Calculated properties

PBEsol (partly with r2SCAN force constants) + T-matrix and Boltzmann transport predicts that indium replacing silicon (In_Si) in 4H-carborundum (4H, hexagonal silicon site, -1 charge state, electron-phonon scattering neglected, isotropic average) (remark: the same calculation in r2SCAN missed its lab check on dopants that give free carriers; the defect's scattering is probably a little low; rough, as it's largely extrapolated to long waves; from a small supercell, whose images affect the defect strongly) has a phonon thermal conductivity at 300 K and a defect density of 1 × 10²¹ cm⁻³ of 55.2 W/m-K.